{"compound": "Ba4PI4Br", "space_group": "C2/m", "method": "PBEsol", "volume [Å³/atom]": 44}
{"compound": "PdCu3", "space_group": "P6_3/mmc", "method": "r2SCAN", "resistivity from phonons at 300 K (in the basal plane) [μΩ cm]": 3.035, "resistivity from phonons at 300 K (along c) [μΩ cm]": 2.854, "electron-phonon coupling constant λ": 0.124, "electrons' mean free path at 300 K [nm]": 31.10}
{"compound": "MgHfIr2", "space_group": "Fm-3m", "method": "PET-OMAD-S (machine-learned potential)", "bulk modulus [GPa]": 193}
{"compound": "Nb3Mo2Ru", "space_group": "P4/mmm", "method": "PBEsol", "theoretical band gap [eV]": 0.0}
{"compound": "GaP2", "space_group": "Pa-3", "method": "r2SCAN+D3(BJ)-ATM+SOC", "volume [Å³/atom]": 18}
{"compound": "NiIn2", "space_group": "Fm-3m", "system": "on the lattice of AuIn2", "method": "HSE06", "density of states within about 0.2 eV of the Fermi level [states/eV per atom]": 0.428, "spin polarisation near the Fermi level [%]": -4.63, "largest spin moment on one atom [μB]": 0.144}
{"compound": "Ti3Cu2Pd", "space_group": "P4/mmm", "system": "on the lattice of Ti3Ir2Pd", "method": "LDA", "density of states within about 0.2 eV of the Fermi level [states/eV per atom]": 1.498}
{"compound": "Al7As2Sb5", "space_group": "R3m", "system": "ε_[11-20] = +2%, uniaxial", "method": "HSE06", "lowest optical phonon at the zone centre (negative if imaginary) [cm⁻¹]": 33.35}
{"compound": "ordered HgMnS1.5Te0.5", "space_group": "Pm", "method": "MACE-MPA-0 (machine-learned potential)", "volume [Å³/atom]": 25}
{"compound": "Zn2InNO2", "space_group": "Cmc2_1", "method": "vdW-DF-cx", "theoretical band gap [eV]": 0.4}
{"compound": "ZrNi2In", "space_group": "Fm-3m", "system": "on the lattice of TiNi2In", "method": "PBEsol", "net moment [μB/atom]": 0.0}
{"compound": "TaNb2S6", "space_group": "Cm", "method": "r2SCAN+D3(BJ)", "energy of formation [eV/atom]": -1.3}
{"compound": "MgInF6", "space_group": "Fm-3m", "method": "PET-MAD-S 1.6 (machine-learned potential)", "lowest optical phonon at the zone centre (negative if imaginary) [cm⁻¹]": -40.76}
{"compound": "Hf4GeC2S", "space_group": "P-6m2", "method": "PBEsol", "density of states within about 0.2 eV of the Fermi level [states/eV per atom]": 0.323, "shear modulus (Hill average) [GPa]": 119.4, "Young's modulus (Hill average) [GPa]": 291.7, "elastic constant C11 [GPa]": 309.8, "elastic constant C12 [GPa]": 88.12, "elastic constant C13 [GPa]": 114.3}
{"compound": "wurtzite zinc telluride", "method": "PBEsol", "lowest optical phonon at the zone centre (negative if imaginary) [cm⁻¹]": 42.28, "mean lattice thermal conductivity at 300 K [W/(m K)]": 18.29, "lattice thermal conductivity across the c axis at 300 K [W/(m K)]": 18.18, "lattice thermal conductivity along the c axis at 300 K [W/(m K)]": 18.50, "mean lattice thermal conductivity at 300 K with a single isotope of each element [W/(m K)]": 18.97, "measured": "ZnTe (F-43m): thermal conductivity = 0.18 W/(cm K) (300 K, lattice part); ZnTe (cubic, F-43m): thermal conductivity = 0.18 W/(cm K) (300 K)"}
{"compound": "YHfPt4Al2", "space_group": "P-6m2", "method": "HSE06", "remark": "doubtful: it includes the strain energy of another functional's geometry", "energy of formation [eV/atom]": -1.3}